At the HSE06-D3(BJ)//r2SCAN+rVV10 with a CCSD(T) cluster correction level, the etch step (*CH2)2(*O)SiF + HF(g) + H2O(g) → (*CH2)2SiF2 + *OH + H2O(g) (HF breaking the Si-O back bond, with H2O as the proton's relay; CH2 in place of two of the site's O neighbours) on (101)-oriented α-cristobalite SiO2 with 4.9 single surface silanol groups per square nanometer (simulation cell of 1.63 nm²) (remark: not checked against measurements; a better way to the gas may need less) shows a desorption energy of the gaseous product of 0.61 eV.
At the DFT (r2SCAN) level, a free-standing (0001) slab, 3.02 nm thick, of hexagonal MoP (space group P-6m2) (19 atomic layers, Mo-terminated on both sides, ordered F adlayer of 5.5 atoms/nm² on the top surface) shows a relaxed interlayer spacing (layers 1 and 2 from the top) of 1.407 Å, a relaxed interlayer spacing (layers 2 and 3 from the top) of 1.673 Å and a relaxed interlayer spacing (layers 3 and 4 from the top) of 1.581 Å.
At the r2SCAN+rVV10 level, the reaction N2H4 → NHNH2* + H* (dissociative adsorption) on uncovered Re(0001) surface (A = 1.05 nm² per surface cell) (remark: this method missed its lab check on barriers) shows an activation barrier (from the adsorbed state) of 0.85 eV, a transition-state energy (relative to the separated reactants) of -0.89 eV and a reverse barrier of 2.05 eV.
According to DFT-LDA, SrTiO3 perovskite (2 Na_Sr + 1 O vacancy per 8 f.u.) (lowest-energy ordering sampled, stress-free Pm structure, pseudocubic axes labeled so that a ≤ b ≤ c) (remark: not checked against measurements; its symmetry isn't settled) has a lattice constant a of 3.836 Å, a lattice constant b of 3.837 Å, a lattice constant c of 3.849 Å, a volume per formula unit of 56.67 Å³ and a mean bond angle at the anions that join octahedra of 170.5 degrees.
At the r2SCAN-D4/SMD//B3LYP-D4 level, the Si–N bond-breaking reaction of the SiCN model cluster Si(CH2SiH3)(OH)2-NHSiH3 with HF and H3PO4 in water (reactants plus 3 explicit H2O, preformed etchant complex conc. 1 M, associative mechanism) (remark: this method missed its lab check; the change with temperature is unreliable; ωB97M-V's Si-N barriers are far below those from measured etch rates) shows a log10 of the Eyring rate per bond in s⁻¹ (80 °C, 1 mol/L of preassociated etchant) of 5.3 and a log10 of the Eyring rate per bond in s⁻¹ (160 °C, 1 mol/L of preassociated etchant) of 4.6.
According to DFT (r2SCAN), a nearest-neighbor V_Zn–N_O pair in zincite (ZnO) (μ_tot(q = +2) = 1 μB, μ_tot(q = +1) = 2 μB) (remark: one charge is never the lowest (negative U); the same atoms are lower as another defect; it has rearranged away from the named sites; this method missed its lab check) has a transition level above valence band (+2/+1) of 0.39 eV and a transition level below conduction band (+2/+1) of 0.87 eV.
According to PBEsol on r2SCAN geometries, an extra Zn atom in amorphous Ni50Zr50 (relaxed from the largest voids, mean over sites) (remark: the same calculation in r2SCAN missed its lab check; a learned potential made the glass; single hops understate the barrier to diffusion) has a barrier of the easiest single hop of 0.76 eV.
According to RPBE on r2SCAN geometries, an Y atom dissolved interstitially in amorphous Ni50Zr50 (atom relaxed after insertion at the largest voids, unweighted mean over sites) (remark: not checked against measurements; a learned potential made the glass) has a solution energy (against bulk Y) of 0.72 eV and a solution energy at the easiest hop's saddle (against bulk Y) of 2.04 eV.